Rh(hfac)(CO)2(g) + HCOOH(g) → Rh(HCOO)(CO)2(g) + Hhfac(g), Hhfac: hexafluoroacetylacetone (enol), hfac: hexafluoroacetylacetonate
functional: ωB97X-D3(BJ)
entropy of activation at 298 K with respect to the free reactants (singlet channel, 1 bar standard state): -151.4 J/(mol K)
zero-point energy correction to the activation enthalpy from separated reactants (singlet pathway): -8.3 kJ/mol

alpha-gallium nitride, complex of a Cd dopant on a Ga site and a Cd dopant on a Ga site (Cd_{Ga}–Cd_{Ga}), ground-state configuration in each charge state
functional: hybrid DFT (HSE06)
remark: not checked against measurements
formation energy change ΔE_form of the defect in charge state 0 for a -1.5% hydrostatic change in cell volume: 316 meV
formation energy change ΔE_form of the defect in charge state 0 for a +1.5% hydrostatic change in cell volume: -309 meV
change in defect formation energy at -2% biaxial strain in the (001) plane for charge state 0: 606 meV
change in defect formation energy at +2% biaxial strain in the (001) plane for charge state 0: -670 meV
formation energy at -1% strain under [100] uniaxial stress relative to the unstrained crystal, charge state 0, energetically most favourable orientation: 78 meV
formation energy at +1% strain under [100] uniaxial stress relative to the unstrained crystal, charge state 0, energetically most favourable orientation: -132 meV

a-InGaZnO (In:Ga:Zn = 1:3:2), O atom (bonded to 2 Ga and 1 Zn; 3.06 Å from the defect) at interstitial H (charge -1; as H on metal; nearest metals Ga at 1.6 Å, Zn at 2.3 Å, Zn at 2.4 Å, Ga at 2.7 Å and Zn at 3.1 Å)
functional: DFT (r2SCAN)
remark: not checked against measurements; a learned potential made the glass; usually not the lowest form at this charge; without the cell's charged background, about 0.2 eV higher per unit of positive charge; with the core hole its sign may differ
ΔE_B(O 1s, initial state) with respect to the pristine-film O average: 0.10 eV
initial-state oxygen 1s core-electron binding energy minus that of the same atom without the defect: -0.07 eV

a shorted capacitor of polar (Pca21) Hf0.5Zr0.5O2 (001) between N-ended TiN(111) electrodes, 8 cation planes thick, ordered alloy, rock-salt TiN strained to fit the film, abrupt single-domain model, polarization counted from cubic fluorite, with 1 O added for each outermost cation at its top interface, at the top electrode
functional: PBEsol with a finer k-mesh on r2SCAN+rVV10 geometries
remark: the same calculation in r2SCAN+rVV10 missed its lab check; an electrode reconstructed; sensitive to spin; includes any change in the interface's bonding
n-type Schottky barrier for P away from the electrode relative to P toward it: 1.38 eV